Simulation summary

formula	system	method	remark	isotropic 33S hyperfine splitting constant of the atom bearing the most spin density, in the +1 charge state [MHz]
oxygen-vacancy–sulfur complex near the interface of an amorphous SiO$_{2}$ film on amorphous InGaZnO$_{4}$	0.7 Å from interface 2 on the amorphous InGaZnO$_{4}$ side	HSE06	one site in one model; this method missed its lab check	104.9